First-principles data

We ran MS1 on monoclinic ordered Ba<sub>0.5</sub>Sr<sub>0.5</sub>AgSbSe<sub>3</sub> (space group Pm, no. 6) and found that its mean electron effective mass is 0.28 m_e.